Calculated properties

We ran PBEsol on LiNbO3-type zinc metatitanate (+0.75% shear, axes [0001] and [1-100]) and found that its calculated smallest direct gap is 2.861 eV. Experimentally, unstrained ZnTiO3 (R-3) has a band gap of 3.06 eV.

We ran LDA on Sc2Si4O11 (space group P-1) (+0.8% uniaxial strain along [100]) and found that its calculated smallest direct gap is 3.983 eV.

We ran r²SCAN on LiSbF6 (lithium antimony hexafluoride) (space group Fm-3m, No. 225) and found that its calculated smallest direct gap is 5.939 eV.

When AlSe (aluminium monoselenide) (space group P6_3mc, No. 186) is calculated with RS-DDH, the calculated smallest direct gap is 3.152 eV.

When Zr2TiS3Se3 (space group R3, No. 146) (under uniaxial strain of +1% in the [11-20] direction) is calculated with r2SCAN0, the calculated smallest direct gap is 2.355 eV.

When SiSn (space group I-4) (+1.6% biaxial strain in the (001) plane) is calculated with M05-2X, the calculated smallest direct gap is 3.050 eV.

We ran HSE06@PBE on Mg6SSe4Te (space group P3m1) and found that its calculated smallest direct gap is 2.397 eV.

When RbNbI5Cl (space group P1, No. 1) is calculated with mTASK, the calculated smallest direct gap is 1.270 eV.

We ran HSE03 on Ti2Zr2S7Se (space group P3m1) (on the lattice of Hf2Zr2S7Se) and found that its calculated smallest direct gap is 0.726 eV and its median photon energy of the optical transitions is 3.646 eV.

When PbMg2As2O8 (space group R-3, No. 148) (lattice parameters set to BaMg2As2O8 values) is calculated with HSE06, the calculated smallest direct gap is 5.088 eV.

When post-perovskite CaPtO3 (+0.75% shear, axes [100] and [010]) is calculated with HSE06, the calculated smallest direct gap is 3.153 eV.

We ran PBE0 on Cd3Zn2Se3Te2 (space group Cm, No. 8) (under uniaxial strain of -2.25% in the [100] direction) and found that its calculated smallest direct gap is 1.993 eV.